Calculated properties

crystal  symmetry  system  method  remark  result
4H-carborundum  -  vanadium-for-Si substitution, 4H polytype, charge -1, spin 1, on the quasi-cubic site of Si, about C3v symmetry, nucleus: Si with 4 C at 1.85 to 1.91 Å, 3.05 Å from the atom with the most spin, mean of 3 alike  r²SCAN on HSE06 geometries  -  net unpaired spin inside the atomic Voronoi polyhedron 0.009 electrons
TiO$_2$(101) (anatase, clean surface)  -  surface Ti atom (bonded to 5 O, and to S of the adsorbate; 0.8 Å below the adsorbate-free surface's top heavy atom) beside intact adsorbed thiophene, areal coverage of 0.86 per square nanometer  r²SCAN on r²SCAN+rVV10 geometries  less sure, as electrons probably drifted into a level that the hole pulls down  net Bader charge of the core-ionized titanium atom, core-hole charge included 2.04 e
clean nickel (111) surface  -  ordered monolayer of the phosphonic acid C12H24F3O3P (R-PO(OH)2 → RPO3H* + ½ H2, R = 12,12,12-trifluorododecyl), grafting density 3.85 molecules/nm², 1 per simulation cell  rev-vdW-DF2  this kind of calculation missed its lab check; such changes were mostly too negative  ΔWF upon coating 0.27 eV
reconstructed amorphous InGaZnO$_4$ with OH, then OH replaced by F at 1.7 per nm²  -  recoil ejection of F from the surface, T = 0 K, cell area A = 1.16 nm², outward recoil ⊥ surface, F bound to 1 surface In, height −0.55 Å relative to the topmost atom  r²SCAN  a learned potential made the glass; on a coarse k-mesh that may miss the band edges  calculated band gap E$_g$ of the slab prior to recoil 1.97 eV
zinc-blende GaP  F-43m  Zr on Ga's site, charge -1, spin 1, about Td symmetry, nucleus: Zr with 4 P at 2.51 to 2.52 Å, part of the defect and with the most spin  r²SCAN on HSE06 geometries  not checked against measurements  quadrupolar coupling constant of ⁹¹Zr 0.00 MHz
CuAu-I ordered InGaAs2  P-4m2  Be on Ga's site next to interstitial H, an ordered alloy, in its lowest form at each charge  r²SCAN  not checked against measurements  relaxation volume ΔV$_{rel}$ of the 0 charge state -0.3 Å³; dE_f/dε for biaxial strain in the (001) plane, tension positive, q = 0 -12 meV/%; min ∂E$_{form}$/∂ε for uniaxial stress along tetragonal [100], tension positive, minimum taken over orientations, charge state q = 0 -28 meV/%; maximum strain derivative of the defect formation energy over orientations, uniaxial tension along [100] of the tetragonal cell, charge state 0 16 meV/%
a single Rh adatom at an A step (with a square microfacet) of Pd(111)  -  -  GGA-PBEsol  the same calculation in r2SCAN+rVV10 missed its lab check on barriers; the adatom is metastable, as it's lower once it enters or rearranges the surface  diffusion barrier for hops on the terrace above the step 0.081 eV; activation energy for adatom hopping along the foot of the step 0.688 eV; step-down diffusion barrier via the hopping mechanism, relative to the upper-edge site 0.771 eV; excess energy of the hop-down transition state over the terrace-hop transition state 0.656 eV; E$_a$ for step descent by exchange (initial state at the upper step edge) 0.136 eV; Ehrlich–Schwoebel barrier for exchange (step-descent saddle energy minus terrace saddle energy) 0.021 eV
In-Ga-Zn oxide (amorphous, 5:1:6 metal atomic ratio)  -  O atom (bonded to 3 In and 1 Zn; 3.25 Å from the defect) at an O vacancy with one H 2.7 Å away (charge -1; as H on metal; the missing O was bonded to 2 In and 2 Zn; the metals nearest to the vacant site are In at 1.7 Å, Zn at 1.9 Å, In at 2.0 Å, Zn at 2.7 Å and Ga at 3.6 Å)  LAK on r²SCAN geometries  such values missed their lab check; a learned potential made the glass; it may ionize in a larger cell; metals trap two of the electrons, and in HSE06 such forms are almost never as stable as charge +1  ¹⁷O quadrupole coupling C_Q (eQV_zz/h) -1.50 MHz
α-cristobalite SiO$_2$(101) surface with 4.9 single silanol groups per nm²  -  loss peak (mostly the O-H stretch of hydrogen-bonded OH bonded to Si) in the infrared difference spectrum (after less before, reacting groups only, field normal to the surface, 20 cm-1 line width) of the step O-MoOCl3* + H2O → O-MoOCl2(OH)* + HCl (earlier: MoOCl4 binds at O-H and loses Cl as HCl), supercell cross-section 1.6 nm²  r²SCAN+rVV10  not checked against measurements; the product may have lower forms  IR intensity loss per cell (equivalent single line of the same peak height) 53 km/mol
clean α-Al$_2$O$_3$(0001) surface  -  surface O atom (bonded to 5 Al; 2.2 Å below the adsorbate-free surface's top heavy atom) beside the adsorbed product of the step CCTBA → CO* + C11H10Co2O5* (CCTBA dissociates at its Co-C bond), areal coverage of 0.73 per square nanometer  PBEsol ΔSCF on r²SCAN+rVV10 geometries  its lab check passed, but had no case like this; the product may have lower forms  O 1s BE (vs. E$_{vac}$ of the adsorbate-free surface, one-point calibration to experiment) 535.75 eV; ΔE$_B$(O 1s) relative to the substrate line 0.29 eV
diffusion of the pair of substitutional Sb and a vacancy on Si sites along the (101) twin boundary in C54 TiSi2  -  axis convention a < b < c (shortest to longest)  GGA-PBEsol  not checked against measurements  migration barrier along [010] 2.01 eV; migration barrier along [-101] 1.64 eV; minimum migration barrier over directions, relative to the bulk value 0.64 eV; migration barrier in the easiest direction minus the bulk's, plus the segregation energy -0.48 eV
In-Ga-Zn oxide (amorphous, 1:4:1 metal atomic ratio)  -  O atom (bonded to 2 In, 1 Ga and 1 Zn; 3.28 Å from the defect) at interstitial H (charge -1; as H on metal; nearest metals In at 1.7 Å, Ga at 2.6 Å, In at 2.7 Å, Ga at 2.8 Å and Zn at 2.8 Å)  LAK on r²SCAN geometries  such values missed their lab check; a learned potential made the glass; usually not the lowest form at this charge  ¹⁷O quadrupole coupling C_Q (eQV_zz/h) 2.06 MHz